1. the reaction cyclo[CCH2CH2CCHCH2CHCH]* + O* → cyclo[CCCH2CH2CCHCH2CH]* + OH* on Ir(100): RPBE//rev-vdW-DF2 activation barrier from the separately adsorbed reactants 0.78 eV